DFT results

| compound | system | functional | remark | result |
|---|---|---|---|---|
| dissociation of adsorbed HN(CH<sub>3</sub>)<sub>2</sub> into N(CH<sub>3</sub>)<sub>2</sub>* and H* on Si-terminated t-WSi<sub>2</sub>(112) (tetragonal) | - | optB88-vdW//rev-vdW-DF2 | not checked against measurements | reaction energy (each species adsorbed separately) -0.53 eV |
| Si0.5Ge0.5(100)-(2×1), with one H on each dimer atom | reaction Si-H* + aniline → Si-NHPh* + H2, 1.22 nm² cell | r2SCAN+rVV10 | not checked against measurements; one random arrangement of the alloy | reaction energy (from the separated reactants to the adsorbed products) -0.48 eV; reaction energy (from the separated reactants to the separated products) -0.42 eV; desorption energy of the gaseous product 0.06 eV |
| Si<sub>27</sub>C<sub>18</sub>O<sub>45</sub>H<sub>54</sub> model of porous organosilicate glass (SiCOH) with two methyls for every three silicon atoms | reaction Si-O + H2O → Si-OH + H-O of one molecule with one Si-O bond, for cleavage of one 1.61 Å bond selected for a low transition-state energy, where the attacked Si has 4 O neighbors and the departing O has 2 Si neighbors, with an Si–O–Si angle of 148° | r2SCAN+rVV10 | this method missed its lab check on reaction energies; the glass is a bond-switching model | reaction energy (from the free gas and the empty glass, negative if favourable) -0.24 eV |
| the reaction Ta(C2H4)I4* → TaI4* + C2H4* on Al-terminated Al3Ta(110) | - | RPBE//rev-vdW-DF2 | this method puts whole depositions too far uphill | reaction energy (each species adsorbed separately) -0.98 eV |
| hydrogenated amorphous silicon carbide (a-SiC:H, 42 at.% H, Si<sub>40</sub>C<sub>44</sub>H<sub>60</sub> cell) | reaction Si-H + HF → Si-F + H2 of one molecule with one Si-H bond, cleavage of one typical 1.48 Å bond between the attacked Si (bonded to 1 H, 3 C) and H (bonded to 1 Si) | PBE0-D3(BJ) on r2SCAN+rVV10 geometries | the same calculation in r2SCAN+rVV10 missed its lab check on reaction energies; the glass is a bond-switching model | reaction energy (from the free gas and the empty glass, with the by-product removed to the gas, negative if favourable) -1.06 eV |
| bare tungsten(110) | reaction MoCl5 → MoCl4* + Cl* at a full inhibitor layer of 1,3-diisopropylimidazol-2-ylidene (bound by IiPr → C9H15N2* + ½ H2; 1.3 per nm²), less one molecule per cell,, slab cell with a surface area of 1.48 nm² | optB88-vdW//r2SCAN+rVV10 | not checked against measurements | reaction energy (from the separated reactants to the adsorbed products) -6.32 eV |
| *Al(CH<sub>3</sub>)Cl → *Al(CH<sub>3</sub>) + *Cl over Ru(0001) | - | optB88-vdW//rev-vdW-DF2 | this method puts whole depositions too far uphill | reaction energy (each species adsorbed separately) -0.36 eV |
| non-crystalline MgAl<sub>2</sub>O<sub>4</sub> | reaction Al-O + H2O → Al-OH + H-O of one molecule with one Al-O bond, lowest-lying among such bonds considered | r2SCAN+rVV10 | this method missed its lab check on reaction energies; a learned potential made the glass; the search is unsure in glasses with a metal; the attacked bond doesn't fully break; includes a lasting rearrangement of the glass | reaction energy (from the free gas and the empty glass, negative if favourable) -1.25 eV |
| elementary step CH_ads → C<sub>ads</sub> + H_ads at the Si-terminated Mo<sub>3</sub>Si(110) surface | - | r2SCAN+rVV10//rev-vdW-DF2 | not checked against measurements | reaction energy (each species adsorbed separately) 1.06 eV |
| SiH<sub>2</sub>F<sub>2</sub>* → SiH<sub>2</sub>F* + F* on Co/Si-terminated CoSi(100) | - | r2SCAN+rVV10//rev-vdW-DF2 | not checked against measurements; the slab's lower magnetic state isn't used | reaction energy (each species adsorbed separately) 0.03 eV |
| surface reaction Al(C<sub>2</sub>H<sub>5</sub>)<sub>3</sub>I(a) → Al(C<sub>2</sub>H<sub>5</sub>)<sub>2</sub>I(a) + C<sub>2</sub>H<sub>5</sub>(a) over Al-terminated TiAl(110) (γ phase) | - | rev-vdW-DF2 | this method puts whole depositions too far uphill | reaction energy (each species adsorbed separately) -0.39 eV |
| surface reaction CHNH* → HCN* + H* on the Ni-terminated δ-Ni<sub>2</sub>Si(100) surface (axes b < a < c) | - | RPBE//rev-vdW-DF2 | not checked against measurements | reaction energy (each species adsorbed separately) 0.46 eV |
| *COH → *CO + *H over Mo(111) | - | RPBE//rev-vdW-DF2 | not checked against measurements | reaction energy (each species adsorbed separately) -0.99 eV |
| hydroxyl-terminated α-Al<sub>2</sub>O<sub>3</sub>(0001), 15.3 bridging OH per nm² | reaction O-H* + (O)2MoCl3* → (O)3MoCl2* + HCl (later ligand exchange; following O-H* + MoCl5 → O-MoCl4* + HCl and then O-H* + O-MoCl4* → (O)2MoCl3* + HCl; the grafted Mo is bonded to two O and one OH of the surface), lateral cell area of 1.37 nm² | HSE06-D3(BJ)//r2SCAN+rVV10 | not checked against measurements; the initial surface has a lower form | reaction energy (to the separated products) 0.81 eV; reaction energy (to the adsorbed products, before desorption) 0.31 eV |
| amorphous SiOCN network in which 11% of the atoms are hydrogen (simulation cell Si<sub>40</sub>O<sub>40</sub>N<sub>18</sub>C<sub>10</sub>H<sub>14</sub>) | reaction Si-O + NH3 → Si-NH2 + H-O of one molecule with one Si-O bond, lowest-lying among such bonds considered | r2SCAN+rVV10 | this method missed its lab check on reaction energies; the glass is a bond-switching model | reaction energy (from the free gas and the empty glass, negative if favourable) -0.96 eV |
| Re(0001) whose terrace holds 3.8 Cl atoms per nm² | etch step *ReCl + *Cl → ReCl2(g) (the Re is an adatom, and takes Cl from the terrace), A = 1.05 nm² per surface cell | rev-vdW-DF2//r2SCAN+rVV10 | not checked against measurements | reaction energy (to the adsorbed products, before desorption) -0.01 eV; reaction energy (to the adsorbed product in its lowest form found) -0.08 eV |
| amorphous Ta<sub>2</sub>O<sub>5</sub> surface bearing 4.7 OH groups per nm² | reaction O-H* + Hf(MeCp)2Me2 → O-Hf(MeCp)2Me* + CH4 (Hf(MeCp)2Me2 = dimethylbis(methylcyclopentadienyl)hafnium), slab cell with a surface area of 1.27 nm² | rev-vdW-DF2//r2SCAN+rVV10 | not checked against measurements; one patch of a glass that a learned potential made; the slab has a lower form | reaction energy (from the separated reactants to the adsorbed products) -3.02 eV; reaction energy (from the separated reactants to the separated products) -2.80 eV; desorption energy of the gaseous product 0.22 eV |
| amorphous TiO2 with 4.1 OH per nm² | reaction [C2H3O2]* + Hf(NMe2)4 → NMe2* + [C2H3O2]Hf(NMe2)3* (Hf(NMe2)4 = tetrakis(dimethylamido)hafnium) at a full inhibitor layer of acetic acid (bound by AcOH + OH* → C2H3O2* + H2O; 4.1 per nm²), less one molecule per cell,, 1.46 nm² cell | rev-vdW-DF2//r2SCAN+rVV10 | not checked against measurements; one patch of a glass that a learned potential made; other bonds change too | reaction energy (from the separated reactants to the adsorbed products) -1.00 eV |
| adsorbate-free Si<sub>0.5</sub>Ge<sub>0.5</sub>(001)-(2×1) with its in-plane lattice constrained to that of Si (−2.0%) | reaction Al (adatom) + Si (top layer) → Al (top layer) + Si (adatom) (an adatom's exchange into the top layer), lateral cell area of 2.36 nm² | rev-vdW-DF2//r2SCAN+rVV10 | not checked against measurements; one random arrangement of the alloy | reaction energy 0.46 eV; reaction energy (to the product, at the best site found) 0.34 eV |
| surface reaction Mo(CH<sub>3</sub>C(CH<sub>2</sub>)(CH<sub>3</sub>)N)(ads) → Mo(ads) + CH<sub>3</sub>C(CH<sub>2</sub>)(CH<sub>3</sub>)N(ads) on Mo<sub>5</sub>Si<sub>3</sub>(110) (Si termination) | - | RPBE//rev-vdW-DF2 | this method puts whole depositions too far uphill | reaction energy (each species adsorbed separately) 0.44 eV |
| AlN(0001) surface terminated by NH<sub>2</sub> on three quarters of the top Al and by NH<sub>3</sub> on the remaining quarter | reaction N-H* + HfCpCl3 → N-HfCl3* + CpH (HfCpCl3 = trichloro(cyclopentadienyl)hafnium), slab cell with a surface area of 1.00 nm² | r2SCAN+rVV10 | not checked against measurements; the polar slab has an unscreened field | reaction energy (from the separated reactants to the adsorbed products) -1.05 eV; reaction energy (from the separated reactants to the separated products) -0.70 eV; desorption energy of the gaseous product 0.35 eV |
| *CH<sub>2</sub>CHCHCH<sub>2</sub> + *O → *CH<sub>2</sub>CHCCH<sub>2</sub> + *OH on Ir(111) | - | optB88-vdW//rev-vdW-DF2 | not checked against measurements | reaction energy (each species adsorbed separately) 0.00 eV |
| Cl-covered RuAl(110) (6.0 Cl/nm² on the terrace) | etch step *AlCl2 + *Cl → AlCl3(g) (the Al is an adatom, and takes Cl from the terrace), A = 1.00 nm² per surface cell | rev-vdW-DF2//r2SCAN+rVV10 | not checked against measurements; its electronic state is in doubt; r2SCAN+rVV10's magnetism here may be an artefact | reaction energy (to the separated products) 2.11 eV; reaction energy (to the adsorbed products, before desorption) 0.09 eV; desorption energy of the gaseous product 2.01 eV; reaction energy (to the adsorbed product in its lowest form found) 0.10 eV; desorption energy of the gaseous product (from its lowest adsorbed form found) 2.00 eV |
| methylated amorphous SiO2 (a model of SiOCH), with 2.8 Si-CH3 and 1.4 OH per nm² | reaction O-[C4H12NSi]* + Ru(EtCp)(NC4H4) → O-Ru(NC4H4)* + [C4H12NSi]EtCp (Ru(EtCp)(NC4H4) = (ethylcyclopentadienyl)(pyrrolyl)ruthenium) at a full inhibitor layer of bis(dimethylamino)dimethylsilane (bound by SiMe2(NMe2)2 + H* → SiC4H12N* + C2H7N; 0.7 per nm²), 1.45 nm² cell | HSE06-D3(BJ)//r2SCAN+rVV10 | not checked against measurements; one patch of a glass that a learned potential made; the slab may have a lower form | reaction energy (from the separated reactants to the adsorbed products) 2.98 eV; reaction energy (from the separated reactants to the separated products) 3.94 eV |
| H-terminated Ge(100)-(2×1), one H per surface dimer atom | reaction Ge-H* + SiH3Cl → Ge-Cl* + SiH4, slab cell with a surface area of 1.28 nm² | optB88-vdW//r2SCAN+rVV10 | not checked against measurements | reaction energy (from the separated reactants to the adsorbed products) -0.24 eV; reaction energy (from the separated reactants to the separated products) -0.03 eV; desorption energy of the gaseous product 0.21 eV |
| non-crystalline La<sub>2</sub>Si<sub>2</sub>O<sub>7</sub> | reaction Si-O + H2O → Si-OH + H-O of one molecule with one Si-O bond, at a representative 1.6 Å Si–O bond, with the attacked Si coordinated by 4 O, and the leaving O by 1 Si and 2 La at 124° and 134° to that bond | r2SCAN on r2SCAN+rVV10 geometries | the same calculation in r2SCAN+rVV10 missed its lab check on reaction energies; a learned potential made the glass; other bonds change too; the search is unsure in glasses with a metal | reaction energy (from the free gas and the empty glass, negative if favourable) 0.48 eV |
| bare cobalt(0001) | reaction Ru(EtCp)2 → C14H17Ru* + H* (by C-H scission; Ru(EtCp)2 = bis(ethylcyclopentadienyl)ruthenium), slab cell with a surface area of 0.84 nm² | optB88-vdW//r2SCAN+rVV10 | not checked against measurements | reaction energy (from the separated reactants to the adsorbed products) -1.28 eV |
| a-Si<sub>3</sub>N<sub>4</sub> with 4.3 NH<sub>2</sub>/nm² and 4.3 NH/nm² | reaction [C5H7O2]* + Ru(chd)(CO)3 → [C5H7O2]Ru(chd)(CO)2* + CO (Ru(chd)(CO)3 = tricarbonyl(1,3-cyclohexadiene)ruthenium) at a full inhibitor layer of acetylacetone (enol) (bound by Hacac + NH2* → C5H7O2* + NH3; 3.4 per nm²), less one molecule per cell,, slab cell with a surface area of 1.16 nm² | ωB97M-V//r2SCAN+rVV10 | not checked against measurements; its edge-sharing tetrahedra may be unusually reactive; one patch of a glass that a learned potential made; the separated products may be too high; the slab has a lower form | reaction energy (from the separated reactants to the separated products) 0.56 eV |
| bond scission in MoF<sub>5</sub>* yielding MoF<sub>4</sub>* + F* on hexagonal MoSi<sub>2</sub>(10-11) terminated by Si atoms | - | RPBE//rev-vdW-DF2 | this method puts whole depositions too far uphill; the surface itself rearranges | reaction energy (each species adsorbed separately) -0.58 eV |
| CH<sub>2</sub>CHCH<sub>2</sub>* ⟶ CH<sub>2</sub>CCH<sub>2</sub>* + H* at the Si-terminated (011) facet of RhSi (MnP structure type, lattice constants b < a < c) | - | RPBE//rev-vdW-DF2 | not checked against measurements | reaction energy (each species adsorbed separately) 0.63 eV |
| Si<sub>52</sub>N<sub>56</sub>H<sub>16</sub> model of Si-rich a-SiN:H with 13% hydrogen content | reaction Si-N + H2O → Si-OH + H-N of one molecule with one Si-N bond, 3-bond average, typical sites | r2SCAN on r2SCAN+rVV10 geometries | the same calculation in r2SCAN+rVV10 missed its lab check on reaction energies; the glass is a bond-switching model; many such bonds gave no path; at some sites the attacked bond doesn't fully break | reaction energy (from the free gas and the empty glass, negative if favourable) 0.76 eV |
| RhF<sub>2</sub>* + H* → RhF* + HF* step on the (110) surface of RhAl with mixed Al/Rh termination | - | rev-vdW-DF2 | this method puts whole depositions too far uphill | reaction energy (each species adsorbed separately) 1.25 eV |